DFT results

Task: estimate the the RPA on formation and cohesion (on r²SCAN's orbitals) result for MgBeTe$_{2}$ (space group I-42d).
Answer: formation energy by the RPA -0.80 eV per atom and cohesive energy by the RPA 3.04 eV per atom

Task: estimate the the RPA on formation and cohesion (on r²SCAN's orbitals) result for YSc(BO$_{3}$)$_{2}$ (space group R-3).
Answer: formation energy by the RPA -3.35 eV per atom and cohesive energy by the RPA 6.77 eV per atom